First-principles data

Crystal, Symmetry, Theory, Bulk modulus B [GPa]
monoclinic MgCd2ZnS3O, "Pm, No. 6", PBEsol, 71
rhombohedral Zn7S2Te5, "R3m, No. 160", Stillinger-Weber (force field), 78